Computed values

Compound, System, Functional, Remark, Contact hyperfine coupling to the Zn-67 nucleus [MHz], Smallest-magnitude principal value of the ⁶⁷Zn hyperfine tensor [MHz], Principal ⁶⁷Zn hyperfine coupling constant of intermediate magnitude [MHz], Principal value of A(⁶⁷Zn) with the largest magnitude [MHz]
"InGaZnO4 (amorphous, low density, 5.53 g/cm³)", "Zn atom (neighbours O at 1.94 and 2.02 Å; H at 1.58 Å; nearest metal Ga at 2.72 Å; 1.58 Å from the defect) at an O vacancy with one H 2.3 Å away (charge 0; as H on metal; the missing O was bonded to 1 Ga and 2 Zn; the metals nearest to the vacant site are Ga at 1.6 Å, Zn at 2.0 Å, Zn at 2.7 Å, Ga at 3.0 Å and Ga at 3.7 Å)", HSE06 on r2SCAN geometries, not checked against measurements; a learned potential made the glass; the structure isn't a minimum in HSE06; it may ionize in a larger cell; the isotropic part lacks core polarization; this form is never the stable one in HSE06, -11.8, 6.4, -18.1, -23.6